{"formula": "C2I4", "sg": "P2_1/c, no. 14", "case": "at 2 GPa", "xc": "HSE06+D3", "calculated Eg^dir [eV]": 3.399, "harmonic mean of the directional hole effective masses [m_e]": 1.773}
{"formula": "Sc4CoCu3", "sg": "P4/mmm, no. 123", "case": "biaxial ε∥ = -1.2%, (001) plane", "xc": "DFT (r2SCAN)", "remark": "doubtful", "net spin moment [μ_B/atom]": 0.07}
{"formula": "MnFe3Co2Ni2", "sg": "Amm2, no. 38", "case": "at 5 GPa", "xc": "DFT (r2SCAN)", "D(E) averaged from about 0.2 eV below to about 0.2 eV above EF [states/eV per atom]": 0.812, "degree of spin polarisation around EF [%]": -61.40, "maximum site-projected spin moment [μ_B]": 3.166}
{"formula": "PuCo2Si2", "sg": "Fmmm, no. 69", "case": "+2.25% strain applied along the [100] axis", "xc": "DFT-PBEsol", "longest Si bond length in the first coordination shell [Å]": 2.464, "average transverse strain [%]": -0.466}
{"formula": "AgMnTe2", "sg": "R3m, no. 160", "xc": "OFR2", "remark": "not the ground state", "net spin moment [μ_B/atom]": 1.00}
{"formula": "ordered MgGe0.5Sn1.5O3", "sg": "Cm, no. 8", "xc": "DFT-PBEsol", "cell volume per atom [Å^3/atom]": 17.1}
{"formula": "LaPt3Ge", "sg": "P4mm, no. 99", "xc": "DFT (r2SCAN)", "remark": "without LO-TO splitting", "highest optical phonon frequency at Γ [cm-1]": 279}
{"formula": "MnTcF6", "sg": "Fm-3m, no. 225", "case": "AFM stacking of FM (111) layers", "xc": "TASK", "remark": "doubtful: a missing or small moment may come from starting with too little spin, or none", "calculated energy band gap [eV]": 0.00}